formula	system	theory	remark	result
amorphous InGaZnO4	O atom (of those within 4 Å) whose 1s level changes most at an O vacancy holding one H (charge +1)	LAK on r2SCAN geometries	such values missed their lab check; a learned potential made the glass; some sites aren't minima in HSE06; some sites include a lasting rearrangement of the glass	mean magnitude of the ¹⁷O quadrupolar coupling constant C_Q over 48 sites 3.36 MHz; lower end of the range of ¹⁷O C_Q magnitudes across 48 sites 0.96 MHz; largest absolute ¹⁷O NQCC (C_Q) of 48 oxygen sites 6.51 MHz; 1σ variation over 48 sites in the unsigned ¹⁷O NMR quadrupolar coupling C_Q 1.42 MHz; average magnitude of C_Q = e²qQ/h for ¹⁷O over the 3 sites with a bonding environment of 1 Ga and 2 Zn 3.94 MHz; average magnitude of C_Q = e²qQ/h for ¹⁷O over the 3 sites with a bonding environment of 2 In and 1 Ga 5.19 MHz
amorphous mixed oxide of indium, gallium and zinc in the atomic proportions 2:1:3	hydroxyl's O at interstitial H (charge +1)	r²SCAN	such values missed their lab check; a learned potential made the glass; some sites include a lasting rearrangement of the glass	mean magnitude of the ¹⁷O quadrupolar coupling constant C_Q over 8 sites 4.79 MHz; lower end of the range of ¹⁷O C_Q magnitudes across 8 sites 2.87 MHz; largest absolute ¹⁷O NQCC (C_Q) of 8 oxygen sites 6.22 MHz; 1σ variation over 8 sites in the unsigned ¹⁷O NMR quadrupolar coupling C_Q 1.05 MHz
amorphous In-Ga-Zn oxide (In:Ga:Zn = 1:1:4)	O atom (of those within 4 Å) whose 1s level changes most at an O vacancy holding one H (charge +1)	LAK on r2SCAN geometries	such values missed their lab check; a learned potential made the glass; some sites include a lasting rearrangement of the glass	mean magnitude of the ¹⁷O quadrupolar coupling constant C_Q over 12 sites 2.74 MHz; lower end of the range of ¹⁷O C_Q magnitudes across 12 sites 1.00 MHz; largest absolute ¹⁷O NQCC (C_Q) of 12 oxygen sites 5.19 MHz; 1σ variation over 12 sites in the unsigned ¹⁷O NMR quadrupolar coupling C_Q 1.32 MHz; average magnitude of C_Q = e²qQ/h for ¹⁷O over the 3 sites with a bonding environment of 1 Ga and 3 Zn 2.92 MHz; average magnitude of C_Q = e²qQ/h for ¹⁷O over the 3 sites with a bonding environment of 2 In and 2 Zn 2.26 MHz
amorphous mixed oxide of indium, gallium and zinc in the atomic proportions 4:1:1	O atom (of those within 4 Å) whose 1s level changes most at an O vacancy holding two H (charge 0)	r²SCAN	such values missed their lab check; a learned potential made the glass; some sites include a lasting rearrangement of the glass	mean magnitude of the ¹⁷O quadrupolar coupling constant C_Q over 4 sites 3.78 MHz; lower end of the range of ¹⁷O C_Q magnitudes across 4 sites 2.72 MHz; largest absolute ¹⁷O NQCC (C_Q) of 4 oxygen sites 4.49 MHz; 1σ variation over 4 sites in the unsigned ¹⁷O NMR quadrupolar coupling C_Q 0.82 MHz
amorphous mixed oxide of indium, gallium and zinc in the atomic proportions 1:3:6	O atom (of those within 4 Å) whose 1s level changes most at an O vacancy holding one H (charge +1)	r²SCAN	such values missed their lab check; a learned potential made the glass; some sites include a lasting rearrangement of the glass	mean magnitude of the ¹⁷O quadrupolar coupling constant C_Q over 12 sites 3.98 MHz; lower end of the range of ¹⁷O C_Q magnitudes across 12 sites 1.82 MHz; largest absolute ¹⁷O NQCC (C_Q) of 12 oxygen sites 5.84 MHz; 1σ variation over 12 sites in the unsigned ¹⁷O NMR quadrupolar coupling C_Q 1.31 MHz
amorphous mixed oxide of indium, gallium and zinc in the atomic proportions 10:1:1	O atom (of those within 4 Å) whose 1s level changes most at an O vacancy holding one H (charge -1; with two electrons trapped on metals)	r²SCAN	such values missed their lab check; a learned potential made the glass; most sites may ionize in a larger cell; some sites include a lasting rearrangement of the glass; most sites are probably less stable than at charge +1	mean magnitude of the ¹⁷O quadrupolar coupling constant C_Q over 9 sites 3.84 MHz; lower end of the range of ¹⁷O C_Q magnitudes across 9 sites 0.68 MHz; largest absolute ¹⁷O NQCC (C_Q) of 9 oxygen sites 6.28 MHz; 1σ variation over 9 sites in the unsigned ¹⁷O NMR quadrupolar coupling C_Q 1.71 MHz
amorphous mixed oxide of indium, gallium and zinc in the atomic proportions 2:1:2	O atom (of those within 4 Å) whose 1s level changes most at an O vacancy (charge 0)	HSE06 on r2SCAN geometries	such values missed their lab check; a learned potential made the glass; some sites may ionize in a larger cell	mean magnitude of the ¹⁷O quadrupolar coupling constant C_Q over 16 sites 3.54 MHz; lower end of the range of ¹⁷O C_Q magnitudes across 16 sites 0.68 MHz; largest absolute ¹⁷O NQCC (C_Q) of 16 oxygen sites 5.45 MHz; 1σ variation over 16 sites in the unsigned ¹⁷O NMR quadrupolar coupling C_Q 1.39 MHz; average magnitude of C_Q = e²qQ/h for ¹⁷O over the 4 sites with a bonding environment of 2 Ga and 1 Zn 4.56 MHz; average magnitude of C_Q = e²qQ/h for ¹⁷O over the 4 sites with a bonding environment of 2 In and 2 Zn 3.06 MHz
a-GaZnO (Ga:Zn = 2:1)	hydroxyl's O at interstitial H (charge -1; with two electrons trapped on metals)	HSE06 on r2SCAN geometries	such values missed their lab check; a learned potential made the glass; most sites include a lasting rearrangement of the glass; most sites are probably less stable than at charge +1	mean magnitude of the ¹⁷O quadrupolar coupling constant C_Q over 6 sites 5.12 MHz; lower end of the range of ¹⁷O C_Q magnitudes across 6 sites 2.81 MHz; largest absolute ¹⁷O NQCC (C_Q) of 6 oxygen sites 7.11 MHz; 1σ variation over 6 sites in the unsigned ¹⁷O NMR quadrupolar coupling C_Q 1.63 MHz
amorphous mixed oxide of indium, gallium and zinc in the atomic proportions 1:2:1	O atom (of those within 4 Å) whose 1s level changes most at an O vacancy holding two H (charge 0)	HSE06 on r2SCAN geometries	such values missed their lab check; a learned potential made the glass; some sites include a lasting rearrangement of the glass	mean magnitude of the ¹⁷O quadrupolar coupling constant C_Q over 4 sites 3.58 MHz; lower end of the range of ¹⁷O C_Q magnitudes across 4 sites 2.01 MHz; largest absolute ¹⁷O NQCC (C_Q) of 4 oxygen sites 5.22 MHz; 1σ variation over 4 sites in the unsigned ¹⁷O NMR quadrupolar coupling C_Q 1.37 MHz
a-InGaO (In:Ga = 2:1)	hydroxyl's O at interstitial H (charge -1; with two electrons trapped on metals)	HSE06 on r2SCAN geometries	such values missed their lab check; a learned potential made the glass; some sites may ionize in a larger cell; some sites aren't minima in HSE06; some sites include a lasting rearrangement of the glass; most sites are probably less stable than at charge +1	mean magnitude of the ¹⁷O quadrupolar coupling constant C_Q over 8 sites 4.94 MHz; lower end of the range of ¹⁷O C_Q magnitudes across 8 sites 3.59 MHz; largest absolute ¹⁷O NQCC (C_Q) of 8 oxygen sites 6.79 MHz; 1σ variation over 8 sites in the unsigned ¹⁷O NMR quadrupolar coupling C_Q 1.26 MHz
a-InZnO (In:Zn = 5:1)	hydroxyl's O at interstitial H (charge +1)	r²SCAN	such values missed their lab check; a learned potential made the glass	mean magnitude of the ¹⁷O quadrupolar coupling constant C_Q over 8 sites 4.86 MHz; lower end of the range of ¹⁷O C_Q magnitudes across 8 sites 4.19 MHz; largest absolute ¹⁷O NQCC (C_Q) of 8 oxygen sites 6.56 MHz; 1σ variation over 8 sites in the unsigned ¹⁷O NMR quadrupolar coupling C_Q 0.86 MHz
amorphous In-Zn oxide (In:Zn = 1:5)	hydroxyl's O at interstitial H (charge -1; with two electrons trapped on metals)	LAK on r2SCAN geometries	such values missed their lab check; a learned potential made the glass; most sites may ionize in a larger cell; some sites include a lasting rearrangement of the glass; most sites are probably less stable than at charge +1	mean magnitude of the ¹⁷O quadrupolar coupling constant C_Q over 8 sites 5.42 MHz; lower end of the range of ¹⁷O C_Q magnitudes across 8 sites 3.31 MHz; largest absolute ¹⁷O NQCC (C_Q) of 8 oxygen sites 7.35 MHz; 1σ variation over 8 sites in the unsigned ¹⁷O NMR quadrupolar coupling C_Q 1.47 MHz; average magnitude of C_Q = e²qQ/h for ¹⁷O over the 3 sites with a bonding environment of 1 In and 2 Zn 5.46 MHz; size of the quadrupole coupling C_Q of ¹⁷O (mean over the 3 sites where it's bonded to 3 Zn) 4.61 MHz
amorphous mixed oxide of indium, gallium and zinc in the atomic proportions 4:2:3	hydroxyl's O at interstitial H (charge +1)	r²SCAN	such values missed their lab check; a learned potential made the glass; some sites aren't minima in HSE06; some sites include a lasting rearrangement of the glass	mean magnitude of the ¹⁷O quadrupolar coupling constant C_Q over 23 sites 5.21 MHz; lower end of the range of ¹⁷O C_Q magnitudes across 23 sites 3.26 MHz; largest absolute ¹⁷O NQCC (C_Q) of 23 oxygen sites 6.70 MHz; 1σ variation over 23 sites in the unsigned ¹⁷O NMR quadrupolar coupling C_Q 1.07 MHz; average magnitude of C_Q = e²qQ/h for ¹⁷O over the 6 sites with a bonding environment of 2 In and 1 Zn 4.79 MHz; size of the quadrupole coupling C_Q of ¹⁷O (mean over the 3 sites where it's bonded to 3 In) 5.85 MHz
a-InZnO (In:Zn = 1:3)	O atom (of those within 4 Å) whose 1s level changes most at an O vacancy holding one H (charge -1; with two electrons trapped on metals)	LAK on r2SCAN geometries	such values missed their lab check; a learned potential made the glass; most sites may ionize in a larger cell; some sites include a lasting rearrangement of the glass; most sites are probably less stable than at charge +1	mean magnitude of the ¹⁷O quadrupolar coupling constant C_Q over 9 sites 3.10 MHz; lower end of the range of ¹⁷O C_Q magnitudes across 9 sites 1.65 MHz; largest absolute ¹⁷O NQCC (C_Q) of 9 oxygen sites 5.60 MHz; 1σ variation over 9 sites in the unsigned ¹⁷O NMR quadrupolar coupling C_Q 1.44 MHz
a-InGaO (In:Ga = 3:1)	hydroxyl's O at interstitial H (charge +1)	r²SCAN	such values missed their lab check; a learned potential made the glass; some sites aren't minima in HSE06; some sites include a lasting rearrangement of the glass	mean magnitude of the ¹⁷O quadrupolar coupling constant C_Q over 16 sites 5.24 MHz; lower end of the range of ¹⁷O C_Q magnitudes across 16 sites 3.79 MHz; largest absolute ¹⁷O NQCC (C_Q) of 16 oxygen sites 6.87 MHz; 1σ variation over 16 sites in the unsigned ¹⁷O NMR quadrupolar coupling C_Q 1.01 MHz; average magnitude of C_Q = e²qQ/h for ¹⁷O over the 4 sites with a bonding environment of 2 In and 1 Ga 4.81 MHz; size of the quadrupole coupling C_Q of ¹⁷O (mean over the 9 sites where it's bonded to 3 In) 5.01 MHz
a-InZnO (In:Zn = 2:1)	O atom (of those within 4 Å) whose 1s level changes most at an O vacancy holding one H (charge +1)	LAK on r2SCAN geometries	such values missed their lab check; a learned potential made the glass; some sites include a lasting rearrangement of the glass	mean magnitude of the ¹⁷O quadrupolar coupling constant C_Q over 6 sites 2.93 MHz; lower end of the range of ¹⁷O C_Q magnitudes across 6 sites 1.43 MHz; largest absolute ¹⁷O NQCC (C_Q) of 6 oxygen sites 4.92 MHz; 1σ variation over 6 sites in the unsigned ¹⁷O NMR quadrupolar coupling C_Q 1.35 MHz
amorphous mixed oxide of indium, gallium and zinc in the atomic proportions 2:2:1	hydroxyl's O at interstitial H (charge -1; with two electrons trapped on metals)	HSE06 on r2SCAN geometries	such values missed their lab check; a learned potential made the glass; some sites may ionize in a larger cell; some sites aren't minima in HSE06; some sites include a lasting rearrangement of the glass; most sites are probably less stable than at charge +1	mean magnitude of the ¹⁷O quadrupolar coupling constant C_Q over 32 sites 5.40 MHz; lower end of the range of ¹⁷O C_Q magnitudes across 32 sites 1.85 MHz; largest absolute ¹⁷O NQCC (C_Q) of 32 oxygen sites 7.29 MHz; 1σ variation over 32 sites in the unsigned ¹⁷O NMR quadrupolar coupling C_Q 1.11 MHz; size of the quadrupole coupling C_Q of ¹⁷O (mean over the 4 sites where it's bonded to 2 In) 5.86 MHz; average magnitude of C_Q = e²qQ/h for ¹⁷O over the 4 sites with a bonding environment of 2 In and 1 Ga 5.61 MHz
a-InZnO (In:Zn = 1:1)	O atom (of those within 4 Å) whose 1s level changes most at interstitial H (charge -1)	LAK on r2SCAN geometries	such values missed their lab check; a learned potential made the glass; some sites may ionize in a larger cell; some sites include a lasting rearrangement of the glass; most sites probably have a lower form	mean magnitude of the ¹⁷O quadrupolar coupling constant C_Q over 16 sites 3.02 MHz; lower end of the range of ¹⁷O C_Q magnitudes across 16 sites 1.38 MHz; largest absolute ¹⁷O NQCC (C_Q) of 16 oxygen sites 5.65 MHz; 1σ variation over 16 sites in the unsigned ¹⁷O NMR quadrupolar coupling C_Q 1.15 MHz; average magnitude of C_Q = e²qQ/h for ¹⁷O over the 3 sites with a bonding environment of 2 In and 1 Zn 4.93 MHz; average magnitude of C_Q = e²qQ/h for ¹⁷O over the 4 sites with a bonding environment of 2 In and 2 Zn 2.17 MHz
amorphous mixed oxide of indium, gallium and zinc in the atomic proportions 1:3:2	O atom (of those within 4 Å) whose 1s level changes most at an O vacancy holding one H (charge -1; with two electrons trapped on metals)	HSE06 on r2SCAN geometries	such values missed their lab check; a learned potential made the glass; some sites may ionize in a larger cell; some sites aren't minima in HSE06; some sites include a lasting rearrangement of the glass; most sites are probably less stable than at charge +1	mean magnitude of the ¹⁷O quadrupolar coupling constant C_Q over 17 sites 4.26 MHz; lower end of the range of ¹⁷O C_Q magnitudes across 17 sites 2.07 MHz; largest absolute ¹⁷O NQCC (C_Q) of 17 oxygen sites 6.49 MHz; 1σ variation over 17 sites in the unsigned ¹⁷O NMR quadrupolar coupling C_Q 1.17 MHz
amorphous In-Ga-Zn oxide (In:Ga:Zn = 5:1:3)	hydroxyl's O at interstitial H (charge +1)	LAK on r2SCAN geometries	such values missed their lab check; a learned potential made the glass; some sites aren't minima in HSE06; some sites include a lasting rearrangement of the glass	mean magnitude of the ¹⁷O quadrupolar coupling constant C_Q over 16 sites 5.35 MHz; lower end of the range of ¹⁷O C_Q magnitudes across 16 sites 4.11 MHz; largest absolute ¹⁷O NQCC (C_Q) of 16 oxygen sites 7.52 MHz; 1σ variation over 16 sites in the unsigned ¹⁷O NMR quadrupolar coupling C_Q 1.11 MHz; average magnitude of C_Q = e²qQ/h for ¹⁷O over the 6 sites with a bonding environment of 2 In and 1 Zn 5.56 MHz; size of the quadrupole coupling C_Q of ¹⁷O (mean over the 5 sites where it's bonded to 3 In) 5.17 MHz
a-GaZnO (Ga:Zn = 1:5)	O atom (of those within 4 Å) whose 1s level changes most at an O vacancy holding one H (charge -1; with two electrons trapped on metals)	r²SCAN	such values missed their lab check; a learned potential made the glass; some sites may ionize in a larger cell; most sites are probably less stable than at charge +1	mean magnitude of the ¹⁷O quadrupolar coupling constant C_Q over 6 sites 2.89 MHz; lower end of the range of ¹⁷O C_Q magnitudes across 6 sites 1.11 MHz; largest absolute ¹⁷O NQCC (C_Q) of 6 oxygen sites 4.04 MHz; 1σ variation over 6 sites in the unsigned ¹⁷O NMR quadrupolar coupling C_Q 1.21 MHz
amorphous mixed oxide of indium, gallium and zinc in the atomic proportions 2:3:1	O atom (of those within 4 Å) whose 1s level changes most at an O vacancy holding one H (charge -1; with two electrons trapped on metals)	LAK on r2SCAN geometries	such values missed their lab check; a learned potential made the glass; most sites may ionize in a larger cell; some sites include a lasting rearrangement of the glass; most sites are probably less stable than at charge +1	mean magnitude of the ¹⁷O quadrupolar coupling constant C_Q over 6 sites 4.13 MHz; lower end of the range of ¹⁷O C_Q magnitudes across 6 sites 2.92 MHz; largest absolute ¹⁷O NQCC (C_Q) of 6 oxygen sites 5.41 MHz; 1σ variation over 6 sites in the unsigned ¹⁷O NMR quadrupolar coupling C_Q 1.08 MHz
a-GaZnO (Ga:Zn = 1:1)	O atom (of those within 4 Å) whose 1s level changes most at an O vacancy (charge +2)	r²SCAN	such values missed their lab check; a learned potential made the glass; some sites include a lasting rearrangement of the glass	mean magnitude of the ¹⁷O quadrupolar coupling constant C_Q over 8 sites 4.75 MHz; lower end of the range of ¹⁷O C_Q magnitudes across 8 sites 1.78 MHz; largest absolute ¹⁷O NQCC (C_Q) of 8 oxygen sites 6.68 MHz; 1σ variation over 8 sites in the unsigned ¹⁷O NMR quadrupolar coupling C_Q 1.88 MHz
amorphous mixed oxide of indium, gallium and zinc in the atomic proportions 5:1:6	hydroxyl's O at interstitial H (charge +1)	HSE06 on r2SCAN geometries	such values missed their lab check; a learned potential made the glass; some sites include a lasting rearrangement of the glass	mean magnitude of the ¹⁷O quadrupolar coupling constant C_Q over 16 sites 5.55 MHz; lower end of the range of ¹⁷O C_Q magnitudes across 16 sites 3.37 MHz; largest absolute ¹⁷O NQCC (C_Q) of 16 oxygen sites 7.05 MHz; 1σ variation over 16 sites in the unsigned ¹⁷O NMR quadrupolar coupling C_Q 1.18 MHz; average magnitude of C_Q = e²qQ/h for ¹⁷O over the 8 sites with a bonding environment of 2 In and 1 Zn 5.38 MHz; average magnitude of C_Q = e²qQ/h for ¹⁷O over the 5 sites with a bonding environment of 1 In and 2 Zn 5.27 MHz
amorphous mixed oxide of indium, gallium and zinc in the atomic proportions 1:4:1	O atom (of those within 4 Å) whose 1s level changes most at an O vacancy holding one H (charge -1; with two electrons trapped on metals)	HSE06 on r2SCAN geometries	such values missed their lab check; a learned potential made the glass; some sites may ionize in a larger cell; some sites include a lasting rearrangement of the glass; most sites are probably less stable than at charge +1	mean magnitude of the ¹⁷O quadrupolar coupling constant C_Q over 6 sites 5.21 MHz; lower end of the range of ¹⁷O C_Q magnitudes across 6 sites 2.91 MHz; largest absolute ¹⁷O NQCC (C_Q) of 6 oxygen sites 7.01 MHz; 1σ variation over 6 sites in the unsigned ¹⁷O NMR quadrupolar coupling C_Q 1.45 MHz
amorphous mixed oxide of indium, gallium and zinc in the atomic proportions 3:2:1	O atom (of those within 4 Å) whose 1s level changes most at an O vacancy holding one H (charge -1; with two electrons trapped on metals)	r²SCAN	such values missed their lab check; a learned potential made the glass; most sites may ionize in a larger cell; some sites include a lasting rearrangement of the glass; most sites are probably less stable than at charge +1	mean magnitude of the ¹⁷O quadrupolar coupling constant C_Q over 6 sites 3.47 MHz; lower end of the range of ¹⁷O C_Q magnitudes across 6 sites 2.46 MHz; largest absolute ¹⁷O NQCC (C_Q) of 6 oxygen sites 4.97 MHz; 1σ variation over 6 sites in the unsigned ¹⁷O NMR quadrupolar coupling C_Q 1.06 MHz
a-GaZnO (Ga:Zn = 1:2)	hydroxyl's O at interstitial H (charge -1; with two electrons trapped on metals)	r²SCAN	such values missed their lab check; a learned potential made the glass; some sites may ionize in a larger cell; some sites include a lasting rearrangement of the glass; most sites are probably less stable than at charge +1	mean magnitude of the ¹⁷O quadrupolar coupling constant C_Q over 8 sites 5.66 MHz; lower end of the range of ¹⁷O C_Q magnitudes across 8 sites 2.96 MHz; largest absolute ¹⁷O NQCC (C_Q) of 8 oxygen sites 6.61 MHz; 1σ variation over 8 sites in the unsigned ¹⁷O NMR quadrupolar coupling C_Q 1.18 MHz
amorphous In-Ga-Zn oxide (In:Ga:Zn = 1:1:2)	hydroxyl's O at interstitial H (charge +1)	LAK on r2SCAN geometries	such values missed their lab check; a learned potential made the glass; some sites include a lasting rearrangement of the glass	mean magnitude of the ¹⁷O quadrupolar coupling constant C_Q over 23 sites 5.86 MHz; lower end of the range of ¹⁷O C_Q magnitudes across 23 sites 3.02 MHz; largest absolute ¹⁷O NQCC (C_Q) of 23 oxygen sites 7.35 MHz; 1σ variation over 23 sites in the unsigned ¹⁷O NMR quadrupolar coupling C_Q 1.13 MHz; average magnitude of C_Q = e²qQ/h for ¹⁷O over the 4 sites with a bonding environment of 1 Ga and 1 Zn 6.08 MHz; average magnitude of C_Q = e²qQ/h for ¹⁷O over the 5 sites with a bonding environment of 2 In and 1 Zn 5.62 MHz
a-Ga₂O₃	O atom (of those within 4 Å) whose 1s level changes most at an O vacancy holding two H (charge 0)	HSE06 on r2SCAN geometries	such values missed their lab check; a learned potential made the glass	mean magnitude of the ¹⁷O quadrupolar coupling constant C_Q over 4 sites 5.94 MHz; lower end of the range of ¹⁷O C_Q magnitudes across 4 sites 5.26 MHz; largest absolute ¹⁷O NQCC (C_Q) of 4 oxygen sites 6.67 MHz; 1σ variation over 4 sites in the unsigned ¹⁷O NMR quadrupolar coupling C_Q 0.60 MHz
amorphous In-Ga oxide (In:Ga = 1:1)	hydroxyl's O at interstitial H (charge -1; with two electrons trapped on metals)	LAK on r2SCAN geometries	such values missed their lab check; a learned potential made the glass; some sites may ionize in a larger cell; some sites aren't minima in HSE06; most sites include a lasting rearrangement of the glass; most sites are probably less stable than at charge +1	average magnitude of C_Q = e²qQ/h for ¹⁷O over the 3 sites with a bonding environment of 1 In and 1 Ga 6.34 MHz; average magnitude of C_Q = e²qQ/h for ¹⁷O over the 3 sites with a bonding environment of 1 In and 2 Ga 4.96 MHz
a-InGaO (In:Ga = 1:2)	O atom (of those within 4 Å) whose 1s level changes most at an O vacancy (charge +2)	LAK on r2SCAN geometries	such values missed their lab check; a learned potential made the glass; some sites include a lasting rearrangement of the glass	mean magnitude of the ¹⁷O quadrupolar coupling constant C_Q over 8 sites 4.15 MHz; lower end of the range of ¹⁷O C_Q magnitudes across 8 sites 0.66 MHz; largest absolute ¹⁷O NQCC (C_Q) of 8 oxygen sites 6.40 MHz; 1σ variation over 8 sites in the unsigned ¹⁷O NMR quadrupolar coupling C_Q 2.14 MHz; average magnitude of C_Q = e²qQ/h for ¹⁷O over the 3 sites with a bonding environment of 2 In and 2 Ga 1.80 MHz; average magnitude of C_Q = e²qQ/h for ¹⁷O over the 3 sites with a bonding environment of 1 In and 2 Ga 5.31 MHz